Sr2BeN2 in R-3m by r²SCAN -> E_f -0.95 eV atom⁻¹
Co3AlS8 in R-3 by r²SCAN -> E_f -0.52 eV atom⁻¹
BeAl2GeO6 in Pmn21 by r²SCAN -> mass density 4.46 g/cm3, cohesive energy per atom 5.96 eV atom⁻¹
thallium monobromide in R-3 by HSE06 -> calculated energy band gap 2.87 eV; vs expt.: TlBr (cubic, Pm-3m): band gap 2.68 eV (298 K)